DFT results

crystal, symmetry, case, method, result
(11-20)-oriented AgInTe2 surface, R3m, 9.3 Å thick, PBE, mean distance to the nearest neighbour 2.768 Å; distance between the film's outermost nuclei 8.010 Å; shortest distance between two atoms 2.718 Å
rutile VO2, P42/mnm, "(100) surface, 11.3 Å film", CHGNet 0.3.0 (machine-learned potential), surface energy 0.48 J/m2